Computed values

Mo native oxide, modeled as a-MoO<sub>3</sub> with 4.1 OH/nm², reaction O-[C4H12NSi]* + Hf(NMe2)4 → O-Hf(NMe2)3* + [C4H12NSi]NMe2 (Hf(NMe2)4 = tetrakis(dimethylamido)hafnium) at a full inhibitor layer of bis(dimethylamino)dimethylsilane (bound by SiMe2(NMe2)2 + H* → SiC4H12N* + C2H7N; 2.0 per nm²), less one molecule per cell,, 1.46 nm² periodic slab model; optB88-vdW//r2SCAN+rVV10 (remark: not checked against measurements; a structure isn't fully relaxed; from a constrained structure, not a true saddle; its electronic state is in doubt; may be too low, as electrons probably enter the slab's coarsely sampled conduction band; one patch of a glass that a learned potential made); E<sub>TS</sub> − E(separated reactants): -0.18 eV; activation barrier from the adsorbed state: 1.95 eV
pristine TiN(100), reaction RuCpEt(CO)2 → Ru(C5H5)Et(CO)* + CO* (RuCpEt(CO)2 = dicarbonyl(cyclopentadienyl)(ethyl)ruthenium) at a full inhibitor layer of butanethiol (bound by BuSH → C4H9S* + ½ H2; 5.6 per nm²), 1.78 nm² periodic slab model; r2SCAN+rVV10 (remark: not checked against measurements; a structure isn't fully relaxed; from a constrained structure, not a true saddle; other bonds change too; the reference layer relaxed to a lower form); E<sub>TS</sub> − E(separated reactants): 5.09 eV; change in transition-state energy due to the inhibitor (inhibited − uninhibited, most favorable site on each): 5.71 eV
a-Si<sub>3</sub>N<sub>4</sub> surface bearing 4.3 NH<sub>2</sub> groups and 4.3 NH groups per nm², reaction N-H* + MoCl5 → N-MoCl4* + HCl at a full inhibitor layer of phenol (bound by phenol → C6H5O* + H*; 1.7 per nm²), 1.16 nm² periodic slab model; HSE06-D3(BJ)//r2SCAN+rVV10 (remark: not checked against measurements; its edge-sharing tetrahedra may be unusually reactive; one patch of a glass that a learned potential made; the slab has a lower form); E<sub>TS</sub> − E(separated reactants): -0.89 eV; activation barrier from the adsorbed state: 0.84 eV; change in transition-state energy due to the inhibitor (inhibited − uninhibited, most favorable site on each): 0.38 eV; ΔE, separated reactants → adsorbed products: -1.36 eV; reaction energy between isolated reactants and isolated products: -0.88 eV
a-Al<sub>2</sub>O<sub>3</sub> (7.2 OH/nm²), reaction O-H* + InCp → O-In* + CpH (InCp = (cyclopentadienyl)indium) at a full inhibitor layer of aniline (bound by aniline + OH* → C6H6N* + H2O; 4.5 per nm²), less one molecule per cell,, 1.11 nm² periodic slab model; rev-vdW-DF2//r2SCAN+rVV10 (remark: not checked against measurements; one patch of a glass that a learned potential made; the slab has a lower form); E<sub>TS</sub> − E(separated reactants): 0.59 eV; activation barrier from the adsorbed state: 0.98 eV; change in transition-state energy due to the inhibitor (inhibited − uninhibited, most favorable site on each): 0.63 eV; ΔE, separated reactants → adsorbed products: -0.72 eV; reaction energy between isolated reactants and isolated products: -0.38 eV
a-SiO<sub>2</sub> (4.1 OH/nm²), reaction O-H* + Ru(EtCp)2 → O-Ru(EtCp)* + EtCpH (Ru(EtCp)2 = bis(ethylcyclopentadienyl)ruthenium) at a full inhibitor layer of (tert-butyl)(dimethylamino)dimethylsilane (bound by SiMe2(tBu)(NMe2) + H* → SiC6H15* + C2H7N; 2.1 per nm²), 1.45 nm² periodic slab model; HSE06-D3(BJ)//r2SCAN+rVV10 (remark: not checked against measurements; an unconfirmed saddle; one patch of a glass that a learned potential made; the slab has a lower form); E<sub>TS</sub> − E(separated reactants): 1.80 eV; activation barrier from the adsorbed state: 2.68 eV
bare Cu(111), reaction Ru(EtCp)2 → Ru(EtCp)* + EtCp* (Ru(EtCp)2 = bis(ethylcyclopentadienyl)ruthenium) at a full inhibitor layer of imidazole (bound by imidazole → C3H3N2* + ½ H2; 6.1 per nm²), 1.48 nm² cell; rev-vdW-DF2//r2SCAN+rVV10 (remark: not checked against measurements; a surface atom is drawn up, over an unknown barrier; from a constrained structure, not a true saddle); E<sub>TS</sub> − E(separated reactants): 3.92 eV; activation barrier from the adsorbed state: 4.51 eV
clean W(110), reaction [Cl]* + Hf(NMe2)4 → NMe2* + [Cl]Hf(NMe2)3 (Hf(NMe2)4 = tetrakis(dimethylamido)hafnium) at a full inhibitor layer of dichlorodimethylsilane (bound by SiMe2Cl2 → SiC2H6* + 2 Cl*; 2.0 per nm²), 1.48 nm² periodic slab model; optB88-vdW//r2SCAN+rVV10 (remark: not checked against measurements; from a constrained structure, not a true saddle); E<sub>TS</sub> − E(separated reactants): -0.02 eV; activation barrier from the adsorbed state: 0.90 eV
bare Pt(111), reaction C2H3O2* + H2 → AcOH + H* at a full inhibitor layer of acetic acid (bound by AcOH → C2H3O2* + ½ H2; 7.2 per nm²), 1.67 nm² cell; r2SCAN+rVV10 (remark: this method missed its lab check on layers' densities and losses); E<sub>TS</sub> − E(separated reactants): 0.16 eV; greatest barrier out of a local minimum on the reaction path: 0.41 eV; ΔE, separated reactants → adsorbed products: -0.57 eV; reaction energy between isolated reactants and isolated products: 0.07 eV; byproduct desorption energy, E<sub>des</sub>: 0.64 eV
bare Mo(110), reaction AlCl3 → AlCl2* + Cl* at a full inhibitor layer of butanethiol (bound by BuSH → C4H9S* + ½ H2; 5.9 per nm²), less one molecule per cell,, 1.54 nm² cell; optB88-vdW//r2SCAN+rVV10 (remark: not checked against measurements; the top may be a constrained point on the way into the layer); E<sub>TS</sub> − E(separated reactants): 0.01 eV; change in transition-state energy due to the inhibitor (inhibited − uninhibited, most favorable site on each): 2.42 eV
clean Ru(0001), reaction HfCl4 → HfCl3* + Cl* at a full inhibitor layer of (dimethylamino)dimethyl(3,3,3-trifluoropropyl)silane (bound by SiMe2(C2H4CF3)(NMe2) → SiC7H15NF3* + ½ H2; 1.9 per nm²), less one molecule per cell,, 1.57 nm² periodic slab model; r2SCAN+rVV10 (remark: not checked against measurements; an unconfirmed saddle; the inhibitors move aside, over an unknown barrier); E<sub>TS</sub> − E(separated reactants): -2.79 eV; activation barrier from the adsorbed state: 0.41 eV; change in transition-state energy due to the inhibitor (inhibited − uninhibited, most favorable site on each): 0.03 eV
a-HfO<sub>2</sub> (6.7 OH/nm²), reaction O-H* + Hf(NEtMe)4 → O-Hf(NEtMe)3* + HNEtMe (Hf(NEtMe)4 = tetrakis(ethylmethylamido)hafnium) at a full inhibitor layer of ethanol (bound by EtOH + OH* → C2H5O* + H2O; 5.9 per nm²), less one molecule per cell,, 1.19 nm² periodic slab model; optB88-vdW//r2SCAN+rVV10 (remark: not checked against measurements; one patch of a glass that a learned potential made); E<sub>TS</sub> − E(separated reactants): 1.11 eV; change in transition-state energy due to the inhibitor (inhibited − uninhibited, most favorable site on each): 3.29 eV; ΔE, separated reactants → adsorbed products: 0.22 eV; reaction energy between isolated reactants and isolated products: 0.13 eV
bare Ir(111), reaction Ru(EtCp)2 → Ru(EtCp)* + EtCp* (Ru(EtCp)2 = bis(ethylcyclopentadienyl)ruthenium) at a full inhibitor layer of aniline (bound by aniline → aniline*; 1.3 per nm²), 1.59 nm² cell; r2SCAN+rVV10 (remark: not checked against measurements; from a constrained structure, not a true saddle; the top may be a constrained point on the way into the layer); E<sub>TS</sub> − E(separated reactants): -0.61 eV; change in transition-state energy due to the inhibitor (inhibited − uninhibited, most favorable site on each): 1.79 eV
bare Rh(111), reaction [C6H5N]H* + Ru(EtCp)2 → [C6H5N]Ru(EtCp)* + EtCpH (Ru(EtCp)2 = bis(ethylcyclopentadienyl)ruthenium) at a full inhibitor layer of aniline (bound by aniline → C6H6N* + ½ H2; 3.0 per nm²), 0.99 nm² cell; rev-vdW-DF2//r2SCAN+rVV10 (remark: not checked against measurements; its electronic state is in doubt; r2SCAN+rVV10's magnetism here may be an artefact); E<sub>TS</sub> − E(separated reactants): 1.49 eV; ΔE, separated reactants → adsorbed products: 1.30 eV; reaction energy between isolated reactants and isolated products: 1.86 eV
dimerized (100) face of Si<sub>0.5</sub>Ge<sub>0.5</sub> (2×1 reconstruction, every dimer atom singly H-terminated), reaction MoOCl4 → MoOCl3* + Cl* (opening one of the surface's Si-Ge bonds), 1.22 nm² periodic slab model; r2SCAN+rVV10 (remark: this method missed its lab check on barriers; a lower path may exist; a spin crossing wasn't calculated; a structure isn't fully relaxed; its electronic state is in doubt; one random arrangement of the alloy; other bonds change too); E<sub>TS</sub> − E(separated reactants): 0.00 eV
amorphous WO<sub>3</sub> with an OH density of 4.1 nm⁻², as a model of native W oxide, reaction Mo(PhEt)2 → C16H19Mo* + H* (by C-H scission; Mo(PhEt)2 = bis(ethylbenzene)molybdenum), 1.46 nm² periodic slab model; HSE06-D3(BJ)//r2SCAN+rVV10 (remark: r2SCAN+rVV10 missed its lab check on barriers; a lower path may exist; its electronic state is in doubt; one patch of a glass that a learned potential made); E<sub>TS</sub> − E(separated reactants): 2.29 eV
uncovered cubic TaN(100) in a distorted form, reaction Ru(EtCp)(dmpd) → C14H19Ru* + H* (by C-H scission, on the surface's metal atoms; Ru(EtCp)(dmpd) = (2,4-dimethylpentadienyl)(ethylcyclopentadienyl)ruthenium), 1.54 nm² periodic slab model; rev-vdW-DF2//r2SCAN+rVV10 (remark: r2SCAN+rVV10 missed its lab check on barriers; a higher saddle may lie on the way; a structure isn't fully relaxed; its electronic state is in doubt; other bonds change too; the ideal slab's distortion is peculiar to this cell); E<sub>TS</sub> − E(separated reactants): -1.29 eV